DFT results

A Zn atom (bonded to 5 O at 1.97 to 2.35 Å) in amorphous indium-zinc oxide (1:2 In:Zn) (defect-free, quenched sample 3) was studied in HSE06 on r²SCAN geometries (remark: such values missed their lab check; a learned potential made the glass), where its ⁶⁷Zn C_Q equals 25.2 MHz.